Computed values

interstitial H near the interface of SiO2 on Si0.75Ge0.25(110) strained to Si (8.5 Å into the Si0.75Ge0.25 from interface 2, bonded to 2 Si at charge +1, bonded to 1 Si at charge -1) was studied in TASK (remark: one site in one model; shallow levels aren't counted), where its equilibrium charge state with EF = E_VBM of Si0.75Ge0.25 equals 1 e and its most stable defect charge when the Fermi energy is at the bottom of the Si0.75Ge0.25 conduction band equals -1 e.